Simulation summary

PBEsol predicts that Ge substituting for As (site 3 of 4) in In3Al3N2As4 (P3m1) (1 in 12) has an electronic DOS in a window of about ±0.4 eV centered on the Fermi energy of 0.130 states/eV per atom.
HSE06 predicts that Sb at the S position (site 2 of 3) in Mg2 Pb4 S3 Se3 (P1) (1 of 6 replaced) (remark: doubtful: it includes the strain energy of another functional's geometry) has a substitution energy E<sub>sub</sub> of 2.22 eV.
r²SCAN predicts that a neutral H vacancy (next to 6 H and 3 Lu) in LuH3 (P-3c1) (24-atom cell) (remark: doubtful: the cell isn't fully relaxed) has a total magnetization of the cell of 0.125 μ_B and a maximum local spin moment of 0.008 μ_B.
PET-OMat-S (machine-learned potential) predicts that the (11-20) surface of NdAlH6 (R-3m) (6.3 Å film) has a surface energy σ of 0.37 J m⁻².